{"compound": "gaseous MnBr(CO)5⁺", "system": "doublet, cation of: bromopentacarbonylmanganese", "method": "B2GP-PLYP-D3(BJ)//ωB97X-D3(BJ)", "remark": "a ground state's spin is unsure", "electronic energy of the sextet relative to the doublet [eV]": 0.21}
{"compound": "interstitial H in amorphous In-Ga oxide (In:Ga = 3:1)", "system": "Fermi level at the conduction band minimum, against ½H2", "method": "HISS", "remark": "a learned potential made the glass; the activation energy is too high, to judge by measurements", "standard deviation over samples of the lowest formation energy plus long-range migration barrier, charge +1 [eV]": 0.08}
{"compound": "aqueous Si–C hydrolysis by H2O in SiC or SiCO modeled as a Si(CH₂SiH₃)₂(OH)-CH₂SiH₃ cluster", "system": "direct pathway with no adduct intermediate, in pure water, 3 extra water molecules treated explicitly", "method": "ωB97M-V/SMD//B3LYP-D4", "remark": "this method missed its lab check; the change with temperature is unreliable", "Gibbs free energy of activation ΔG‡ at 80 °C for the greatest climb from the reactants or any previously reached minimum [kJ mol⁻¹]": 192.1, "log10(k_Eyring/s⁻¹) per bond at 80 °C in pure water": -15.5, "Gibbs free energy of activation ΔG‡ at 160 °C for the greatest climb from the reactants or any previously reached minimum [kJ mol⁻¹]": 205.1, "log10(k_Eyring/s⁻¹) per bond at 160 °C in pure water": -11.8}
{"compound": "reaction PO(OH)(g) + e⁻ → P(OH)⁺(g) + O⁻(g) + e⁻", "method": "CCSD(T)//ωB97X-D3(BJ)", "remark": "not checked against measurements", "thermochemical threshold E_th(0 K) [eV]": 14.13}
{"compound": "[MnF₅]²⁻ in aqueous solution", "system": "square pyramidal, quintet", "method": "ωB97M-V/SMD//B3LYP-D4 with no outer waters", "lowest Mn–F Wiberg bond index": 0.28, "largest WBI among the Mn–F bonds": 0.43}
{"compound": "the reaction SiH2N(C(CH3)(NCH3))(CH3)* → SiHN(C(CH3)(NCH3))(CH3)* + H* on Ru(10-15)", "method": "harmonic transition-state theory on r2SCAN+rVV10//rev-vdW-DF2", "remark": "the same calculation in rev-vdW-DF2 missed its lab check on barriers", "log10(k_f/s⁻¹) at 200 °C": 12.6, "log10(k_f/s⁻¹) at 300 °C": 12.8, "log10(k_f/s⁻¹) at 400 °C": 13.0, "log10 of the reverse rate coefficient in s⁻¹ per surface site at 300 °C, for unit coverages of the reacting species": 7.2}
{"compound": "MoO₂Cl/Mo₅Si₃(110) (Si-terminated)", "method": "rev-vdW-DF2", "remark": "this method missed its lab check", "surface binding energy of the adsorbate, E_b (negative if bound) [eV]": -4.11, "ΔE_form (ref. Mo(s), HCl(g), H₂O(g), H₂(g)) [eV]": -2.33}
{"compound": "a-MgAl₂O₄", "system": "reaction Mg-O + H2O → Mg-OH + H-O of one molecule with one Mg-O bond, at one 2.14 Å bond picked for a low product, with the attacked Mg bonded to 5 O, and the leaving O to 2 Al and 2 Mg at angles of 106°, 116° and 130° to the bond", "method": "r2SCAN+rVV10", "remark": "a learned potential made the glass; other bonds change too; includes a lasting rearrangement of the glass", "ZPE(pre-reaction complex) − ZPE(free molecule) − ZPE(empty glass) [eV]": 0.11, "zero-point energy correction to the transition-state energy relative to the free gas and the empty glass [eV]": 0.11, "ΔE_ZPE for the reaction (starting from the free gas and the empty glass) [eV]": 0.13}
{"compound": "4H-SiC", "space_group": "P6₃mc, hexagonal", "system": "point defect Sr_Si, Wyckoff 2a site, 4-fold coordinated by C, mean neighbour distance 1.88 Å", "method": "DD-RSH-CAM", "nearest-neighbour Sr–C distance, charge state +2 [Å]": 2.33, "Sr displacement from the ideal lattice site, charge state +2 [Å]": 0.05, "nearest-neighbour Sr–C distance, charge state +1 [Å]": 2.32, "Sr displacement from the ideal lattice site, charge state +1 [Å]": 0.06, "nearest-neighbour Sr–C distance, charge state 0 [Å]": 2.31, "Sr displacement from the ideal lattice site, charge state 0 [Å]": 0.20}
{"compound": "host-network oxygen near the interface of a-In₃GaZn₂O₈ covered by a-HfO₂", "system": "4.0 Å into the amorphous In3GaZn2O8 from interface 1, total charge +1, reaction: O-H → H on another O, sought towards the channel's middle", "method": "HSE06", "remark": "one path at one site in one model; the products have a lower arrangement; not checked against measurements", "activation energy for the reverse reaction, E_a,r [eV]": 0.47, "total-energy change from initial to final state [eV]": -0.26}
{"compound": "amorphous In-Zn oxide (In:Zn = 2:1)", "system": "In atom (bonded to 6 O at 2.07 to 2.52 Å), defect-free, quenched sample 2", "method": "r2SCAN with semicore states", "remark": "such values missed their lab check, which had only other elements; a learned potential made the glass", "quadrupole coupling constant C_Q of ¹¹⁵In [MHz]": -301}
{"compound": "amorphous InGaZnO4", "system": "O atom (neighbours Ga at 1.93 Å (which has 4 O), Zn at 1.94 Å (4 O), Ga at 2.16 Å (4 O), In at 2.17 Å (5 O); 2.1 Å from the defect) at an O vacancy (charge +1; the missing O was bonded to 1 Ga and 2 Zn; nearest metals Zn at 1.8 Å, Ga at 1.8 Å, Zn at 2.3 Å, Zn at 2.6 Å and Zn at 3.2 Å)", "method": "HSE06 on r2SCAN geometries", "remark": "not checked against measurements; a learned potential made the glass; it may ionize in a larger cell; this form is never the stable one in HSE06", "oxygen-17 isotropic hyperfine coupling (HFC) [MHz]": -65.9, "¹⁷O hyperfine coupling A_xx (smallest-magnitude principal value) [MHz]": -56.4, "intermediate-magnitude principal component of the oxygen-17 hyperfine interaction [MHz]": -56.6, "¹⁷O hyperfine principal value (largest in magnitude) [MHz]": -84.8}